DFT results

one Ru atom on free-standing monolayer 1H-WS2 with a vacancy of one W and three of its S neighbours (cut from the upper face) by r2SCAN+rVV10 (remark: not checked against measurements; the atom falls into the opening, which then holds it; a hop in from further out wasn't calculated; leaving the opening costs more) → penetration barrier from above, relative to the landing site 0.00 eV, crossing barrier from the lower face to the upper face, with the landed adatom as initial state 0.00 eV
tetragonal (P42/nmc) Hf0.25Zr0.75O2 with uncompensated vacancies on 6.25% of the O sites, stress-free, one quasi-random Zr24Hf8O60 cell by r2SCAN meta-GGA (remark: not checked against measurements) → shortest lattice parameter of the pseudocubic cell 5.071 Å, intermediate edge length of the pseudocubic cell 5.081 Å, longest cell edge in the pseudocubic setting 5.194 Å
P on the Al site at the (112)[1-10] symmetric tilt grain boundary in θ-CuAl2, areal solute density 1/0.83 nm⁻² by r2SCAN meta-GGA (remark: not checked against measurements) → segregation energy at the most stable site, relative to a substitutional site in bulk CuAl2 (negative = favorable segregation) -0.28 eV
hexagonal gallium nitride, interstitial molybdenum (Mo(i)) by DD-RSH-CAM → r_min(Mo–N), charge state q = +5 1.73 Å, r_min(Mo–N), charge state q = +4 1.73 Å, r_min(Mo–N), charge state q = +3 2.03 Å, r_min(Mo–N), charge state q = +2 2.06 Å, r_min(Mo–N), charge state q = +1 2.22 Å
free pair of neutral yttrium and molybdenum atoms, unrestricted formalism, lowest electronic state obtained by scalar-relativistic r2SCAN (remark: spin-contaminated, so the true ground state's may differ) → difference between the numbers of majority- and minority-spin electrons at 0.35 Å 1, difference between the numbers of majority- and minority-spin electrons at 2.2 Å 3
the gas-phase reaction Hf(CH3)2Cp2 → HfCp2 + C2H6 by rev-vdW-DF2//PBE0-D3(BJ) (remark: not checked against measurements; a ground state's spin is unsure) → ΔrH(298 K) 211.9 kJ/mol
m-hafnium oxide, substitutional ruthenium on the hafnium site (Ru(Hf)), charge 0, spin 1, about C1 symmetry, nucleus: O with 1 Ru at 1.98 Å and 2 Hf at 2.12 to 2.17 Å, 1.98 Å from the atom with the most spin by DD-PBE0 on HSE06 geometries → ¹⁷O isotropic hyperfine coupling constant -2.49 MHz, electron–nuclear dipolar coupling constant T for ¹⁷O (A∥ = A_iso + 2T) -7.94 MHz, CQ(¹⁷O) -4.81 MHz, Voronoi spin population of the atom 0.099 electrons
ScCl3(ads) on (Al,Sc)-terminated Al3Sc(111) (Sc precoverage = 10.3 atoms/nm²), A = 1.16 nm² by optB88-vdW//rev-vdW-DF2 (remark: the same calculation in rev-vdW-DF2 missed its lab check on clean surfaces; it may split as it lands) → adsorption energy E_ads (negative = bound) -4.41 eV, ΔΔE_ads vs. clean surface (positive = weaker binding) -1.35 eV
cubic zinc telluride (F-43m), interstitial chromium (Cr(i)), chemical potentials referenced to the elemental phases by rev-vdW-DF2 with HSE06 band edges (remark: a lower state may be missing; not checked against measurements) → defect formation enthalpy with the Fermi energy at midgap 2.35 eV, defect charge state q (EF at midgap) 1 e
In-Ga-Zn oxide (amorphous, 1:1:4 metal atomic ratio), O atom (bonded to 1 In, 1 Ga and 2 Zn at 1.86 to 2.28 Å), defect-free quenched configuration #4 by LAK on r2SCAN geometries (remark: such values missed their lab check; a learned potential made the glass) → ¹⁷O quadrupole coupling C_Q (eQV_zz/h) -1.96 MHz
W-site Ni in free-standing 2H-WSe2 single layer by r2SCAN+rVV10 (remark: such values missed their lab check) → (+/0) donor level above the valence band 0.08 eV, (+/0) donor level below the conduction band 1.62 eV, position of the +1/0 defect transition level relative to E_vac -5.26 eV, (0/-) acceptor level above the valence band 1.12 eV, (0/-) acceptor level below the conduction band 0.59 eV, position of the 0/-1 defect transition level relative to E_vac -4.23 eV
pseudomorphic Fe/Ru(0001) by rev-vdW-DF2 (remark: the same calculation in r2SCAN+rVV10 missed its lab check on wetting) → ΔE per atom for adding monolayer 1 from unstrained bulk metal (< 0 for wetting) 0.16 eV, surface energy change Δγ at 1 ML, with the film metal referenced to its bulk 0.40 J/m², Eb per atom at 1 ML vs. free atoms (positive = bound) 4.87 eV, E_buried − E_overlayer per film atom, for the first monolayer under the top substrate layer 0.10 eV
bare Mo(110) versus amorphous Si3N4 with 4.3 NH2 and 4.3 NH per nm², initial uptake of Mo(CO)6 after the inhibitor butanoic acid (100 Pa; a layer with a one-molecule gap in each cell wherever it stays), P_prec = 10 Pa by transition-state theory on r2SCAN+rVV10 (no better than guessing on published processes) (remark: this method missed its lab check on sticking probabilities; first steps on ideal surfaces, not a film's selectivity; one patch of a glass that a learned potential made; the limits are for a further step that takes 1 s or no time; the slab has a lower form; this approach missed its lab check on selectivity; uptake on Mo(110) is rough) → lower bound on log10(r_uptake on Mo(110) / r_uptake on Si3N4) at 150 °C 12.7, lower bound on log10(r_uptake on Mo(110) / r_uptake on Si3N4) at 250 °C 7.4, upper limit of log10 of the uptake rate on Mo(110) over that on Si3N4 at 150 °C 14.4, upper limit of log10 of the uptake rate on Mo(110) over that on Si3N4 at 250 °C 12.4
CH3CCH adsorbed on Al-terminated Al3Ti(110) by optB88-vdW//rev-vdW-DF2 (remark: the same calculation in rev-vdW-DF2 missed its lab check on binding energies) → ΔG of adsorption at 200 °C and a pressure of 10 Pa, harmonic adsorbate model -0.72 eV, ΔG of adsorption at 300 °C and a pressure of 10 Pa, harmonic adsorbate model -0.45 eV, ΔG of adsorption at 400 °C and a pressure of 10 Pa, harmonic adsorbate model -0.18 eV
polar orthorhombic (Pca21) HfO2 with In on 6.25% of the cation sites and compensating vacancies on 1.56% of the O sites, (111) film at +2% biaxial strain, one quasi-random Hf30In2O63 cell, single domain, axis 1 the long one and 3 along the polarization as counted from fluorite by DFT (PBEsol) (remark: not checked against measurements) → stiffness tensor element c44 78 GPa, stiffness tensor element c55 63 GPa, stiffness tensor element c66 101 GPa
MoO2Br2(g) + 3 CH3CH2OH(g) → Mo(s) + 3 CH3CHO(g) + 2 HBr(g) + 2 H2O(g) by RPBE//rev-vdW-DF2 (remark: this method missed its lab check, putting depositions too far uphill) → ZPE-uncorrected reaction energy (electronic energies only) 3.20 eV, reaction free energy ΔG(T = 200 °C, pi = 1 bar for each gas) 0.66 eV, reaction free energy ΔG(T = 300 °C, pi = 1 bar for each gas) 0.22 eV, reaction free energy ΔG(T = 400 °C, pi = 1 bar for each gas) -0.22 eV